Simulation summary

- hexagonal intermetallic LaCd₂ (P6/mmm, no. 191): r2SCAN (remark: the magnetic order is undecided) net magnetic moment 0.0 μB/atom
- Ba2C (C2/m): r2SCAN density 3.99 g/cm³, cohesive energy 3.42 eV/atom, states at Fermi level 0.507 per eV per atom
- trigonal intermetallic Ni₂Pd₃ (0001) surface (P-3m1, no. 164): r2SCAN surface energy 1.2 J/m2
- SnGe (P21/m): r2SCANh volume 28 Å³/atom
- orthorhombic intermetallic BaPdIn₄ (Cmcm, no. 63): r2SCAN net magnetic moment 0.0 μB/atom
- orthorhombic PdGeAs₂ (P2₁2₁2₁, no. 19): r2SCAN+rVV10 volume 19 Å³/atom
- orthorhombic Hg₂XeF₆ (130) surface (Cmce, no. 64): r2SCAN (remark: perhaps lowered by a distortion) surface energy 0.2 J/m2
- trigonal niobium technetium oxide (Nb₁₁Tc₇O₅₂) (P3, no. 143): r2SCAN formation energy -2.2 eV/atom
- cubic titanium iron germanide (Ti₃Fe₄Ge) (Im-3m, no. 229): PBEsol volume 12 Å³/atom
- tetragonal titanium silicide (TiSi) (I4₁/amd, no. 141): r2SCAN shear modulus 96 GPa, Young's modulus 238 GPa; vs measured: TiSi (Pnma): Young's modulus 214.84 GPa
- cubic cobalt germanide (Co₃Ge) (Fm-3m, no. 225), transition: Curie: r2SCAN energy of disordered spins above the order 161 meV per spin, share of their size that disordered spins keep 91 %, change of pressure as the spins disorder 2.7 GPa
- rhombohedral iron vanadium oxide (FeVO₃) (R3c, no. 161): r2SCAN+U bulk modulus 219 GPa